{"compound": "Pt (platinum)", "space_group": "R-3m, No. 166", "method": "SOGGA", "density of states within about 0.2 eV of the Fermi level [states/eV per atom]": 1.795, "mean Fermi velocity [10⁵ m/s]": 3.568}
{"compound": "CoCr3", "space_group": "Pm-3n, No. 223", "system": "-1.6% uniaxial strain along [001]", "method": "r2SCAN meta-GGA", "density of states within about 0.2 eV of the Fermi level [states/eV per atom]": 0.830, "spin polarisation near the Fermi level [%]": 5.06, "largest spin moment on one atom [μB]": 1.453}